- (100)-oriented tetragonal TiAu$_{4}$ surface [I4/m, no. 87], 9.7 Å film: LDA (remark: doubtful: it includes the strain energy of another functional's geometry) surface energy 2.05 J/m²
- (10-10)-oriented hexagonal MoCo$_{5}$ surface [P-62m, no. 189], 11.3 Å film: LDA (remark: doubtful: it includes the strain energy of another functional's geometry) surface energy 3.69 J/m²
- (100)-oriented tetragonal HfCoSi surface [P4/nmm, no. 129], 5.5 Å film: HSE06 (remark: doubtful: it includes the strain energy of another functional's geometry) surface energy 2.76 J/m²
- YMn2Si2 [I4/mmm], (100) facet, t_film = 3.8 Å: optB86b-vdW (remark: doubtful: it includes the strain energy of another functional's geometry) surface energy 2.31 J/m²
- (101)-oriented tetragonal Ti$_{4}$IrAu surface [P4/mmm, no. 123], 11.6 Å film: HSE06 (remark: doubtful: it includes the strain energy of another functional's geometry) surface energy 2.38 J/m²
- (11-20)-oriented rhombohedral Ta$_{2}$RuNiSi$_{2}$ surface [R3m, no. 160], 10.2 Å film: MACE-MPA-0 (machine-learned potential) surface energy 2.10 J/m²
- (101)-oriented tetragonal lithium chloride surface [P4$_{2}$/mnm, no. 136], 10.1 Å film: SCAN+rVV10 (remark: doubtful: it includes the strain energy of another functional's geometry) surface energy 0.32 J/m²
- (100)-oriented tetragonal ReGa$_{3}$ surface [P4$_{2}$/mnm, no. 136], 12.9 Å film: PBEsol surface energy 1.86 J/m²
- (100)-oriented monoclinic Y$_{2}$Rh$_{2}$Zn surface [C2/c, no. 15], 19.1 Å film: HSE06 (remark: doubtful: it includes the strain energy of another functional's geometry) surface energy 1.35 J/m²
- Au2Ag [Pnma], (100) surface, 8.7 Å film: vdW-DF-C09 surface energy 1.65 J/m²
- (010)-oriented orthorhombic Ba$_{2}$AuSe surface [Pmmn, no. 59], 13.1 Å film: HSE06 (remark: doubtful: it includes the strain energy of another functional's geometry) surface energy 0.31 J/m²
- (11-20)-oriented rhombohedral Ag$_{6}$InAl surface [R-3, no. 148], 11.5 Å film: PBEsol surface energy 0.96 J/m²